According to r²SCAN+rVV10, SiH2(NHtBu)2 adsorbed on amorphous SiO2 with 4.1 Si-CH3 per nm² (molecular adsorbate, areal density 0.69 nm⁻²) (remark: not checked against measurements; one small patch, and a learned potential made the glass) has an adsorption energy E_ads (negative = exothermic) of -0.65 eV.
At the r²SCAN+rVV10 level, a C atom (in C7H9; bonded to 3 C, and to Ru of the surface) of the adsorbed product of the step Ru(EtCp)2 → Ru(EtCp)* + EtCp* on Ru(0001) with one hcp-bound O atom per four top-layer Ru atoms (2×2 periodicity) (0.99 nm⁻² coverage) (remark: the product may have lower forms) shows a shortest C-C bond distance of 1.43 Å, an upper end of the C–C bond-length range of 1.50 Å, a C(adsorbate)-Ru(surface) bond distance of 2.28 Å and a height relative to the topmost heavy atom of the surface before adsorption of 1.2 Å.